Calculated properties

MACE-MPA-0 (machine-learned potential) predicts that orthorhombic Zn$_{7}$S$_{3}$Se$_{4}$ (No. 44) has a bulk modulus B of 61 GPa. HSE06 predicts that tetragonal ordered BaMgAl$_{0.25}$Ga$_{0.75}$ (No. 107) has a theoretical band gap E$_{g}$ of 0.00 eV. r²SCAN+SOC gives the (010) face of monoclinic WSb$_{2}$S (No. 12) (7.9 Å thick layer) (remark: doubtful: it includes the strain energy of another functional's geometry) a surface energy σ of 0.91 J/m². HSE06 predicts that the (001) face of monoclinic Pt$_{7}$Ag$_{4}$ (No. 12) (13.4 Å thick layer) has a WF of 5.43 eV. HSE03 predicts that Hf substituting for Ta (site 3 of 3) in Ta3TiVC5 (R3m) (1 in 12) (remark: doubtful: the cells may differ in a second way, such as a distortion that only some of them made, so their differences needn't come from the stated change) has a mean density of states in a window of roughly ±0.4 eV centred on E$_{F}$ of 0.255 states/eV per atom. GFN1-xTB (tight binding) predicts that a Ga substitutional on Si (Ga$_{\mathrm{Si}}$) (site 3 of 5) in monoclinic Si$_{5}$C (No. 10) (1 out of 20) (remark: doubtful: it relaxed to a cell whose proportions differ from the given one's by over 8%) has a mean density of states in a window of roughly ±0.4 eV centred on E$_{F}$ of 0.251 states/eV per atom. mTASK predicts that orthorhombic FeCo$_{2}$Ni$_{5}$ (No. 65) has a net magnetization of 1.35 μB per atom. PBEsol+DMFT predicts that a Co substitutional on Mn (Co$_{\mathrm{Mn}}$) (site 1 of 2) in rhombohedral Mn$_{4}$CrSe$_{8}$ (No. 166) (1 out of 8) has a maximum long-time d-shell magnetic moment in the paramagnetic phase of 4.293 μ_B and a maximum instantaneous local moment of a d shell of 4.360 μ_B. r²SCAN gives a Zr substitutional on Sr (Zr$_{\mathrm{Sr}}$) (4-fold site) in tetragonal Sr$_{3}$Mg$_{2}$ (No. 127) (1 out of 18) a relative change in mean atomic volume of -3.193 %. LDA predicts that a neutral vacancy on the Ir sublattice (V$_{\mathrm{Ir}}$) in hexagonal IrRh$_{3}$Cu$_{3}$ (No. 176) (28-atom simulation cell) has a mean density of states in a window of roughly ±0.4 eV centred on E$_{F}$ of 1.096 states/eV per atom. rMS-RPBEl gives the (100) face of monoclinic PdNi$_{4}$ (No. 12) (3.6 Å thick layer) a WF of 4.38 eV. r²SCAN predicts that a neutral vacancy on the Al sublattice (V$_{\mathrm{Al}}$) (site 1 of 3) in tetragonal Ba$_{2}$Ag$_{3}$Al$_{4}$Sn (No. 115) (30-atom simulation cell) has an average outward displacement of the defect's nearest neighbors of 0.054 Å and a largest displacement magnitude among host-lattice atoms of 0.221 Å. HSE06 gives a neutral V-on-Sc antisite in ScV3B8 (P6/mmm) (48-atom cell) a mean density of states in a window of roughly ±0.4 eV centred on E$_{F}$ of 0.281 states/eV per atom. DD-r²SCANH predicts that triclinic Tl$_{2}$Cu$_{2}$ZrS$_{4}$ (No. 2) has a theoretical largest energy gap near the Fermi level of 0.974 eV and a theoretical HOMO-LUMO energy gap ΔE$_{HL}$ of 0.974 eV. LDA predicts that tetragonal AlHfNbO$_{6}$ (No. 102) (remark: doubtful: it includes the strain energy of another functional's geometry) has an E$_{f}$ of -3.40 eV atom⁻¹. LDA gives a neutral vacancy on the In sublattice (V$_{\mathrm{In}}$) in monoclinic ordered CuIn$_{0.5}$Al$_{0.5}$O$_{2}$ (No. 12) (32-atom simulation cell) a net μ$_{spin}$ per cell of 3.005 μ_B and a max. atomic spin moment m$_{s}$ of 0.284 μ_B. r²SCAN gives a Ga substitutional on In (Ga$_{\mathrm{In}}$) in tetragonal Cs$_{2}$InCl$_{5}$ (No. 107) (1 out of 4) a theoretical largest energy gap near the Fermi level of 3.973 eV and a theoretical HOMO-LUMO energy gap ΔE$_{HL}$ of 3.973 eV. PBEsol predicts that a Pb substitutional on Si (Pb$_{\mathrm{Si}}$) (site 3 of 5) in monoclinic Sn$_{3}$Ge$_{4}$Si$_{5}$ (No. 6) (1 out of 10) has a mean density of states in a window of roughly ±0.4 eV centred on E$_{F}$ of 0.079 states/eV per atom. r²SCAN gives a neutral vacancy on the As sublattice (V$_{\mathrm{As}}$) (site 4 of 5) in monoclinic ordered In$_{0.2}$Ga$_{0.2}$Al$_{0.6}$As (No. 8) (30-atom simulation cell) an average outward displacement of the defect's nearest neighbors of -0.165 Å and a largest displacement magnitude among host-lattice atoms of 0.999 Å. MS-B86bl predicts that tetragonal MgTiRhPt (No. 111) (remark: doubtful) has a mean density of states in a window of roughly ±0.4 eV centred on E$_{F}$ of 0.613 states/eV per atom. PBEsol predicts that MgIrP (Pnma) has a mean density of states in a window of roughly ±0.4 eV centred on E$_{F}$ of 0.326 states/eV per atom. HSE06 predicts that the (100) surface of Ba2Si3O8 (P21/c) (12.4 Å film) has a theoretical band gap E$_{g}$ of 5.31 eV. r²SCAN gives a (100)-oriented film of PtZn$_{3}$ (slab thickness of about 8 Å) (remark: doubtful) a mean density of states in a window of roughly ±0.2 eV centred on E$_{F}$ of 0.237 states/eV per atom. LDA predicts that the (001) face of NaCl-type neptunium nitride (9.6 Å thick layer) has a surface energy σ of 1.85 J/m².